Calculated properties

PBEsol gives titanium substituting for chromium (TiCr) in CrTaB₄ in P6/mmm (on 1 of 4 sublattice sites) a substitution energy E_sub of -2.22 eV.
vdW-DF-cx predicts that Sn substituting for As in LaAuAs in P63/mmc (1 in 8) (remark: doubtful: it includes the strain energy of another functional's geometry) has a substitution energy E_sub of 0.53 eV.
r2SCAN predicts that germanium substituting for carbon (GeC) in Si₂CN₄ in Aea2 (on 1 of 4 sublattice sites) has a substitution energy E_sub of 2.99 eV.
PBEsol predicts that Sc substituting for Hf in HfMoGe in P31m (1 in 9) has a substitution energy E_sub of 0.18 eV.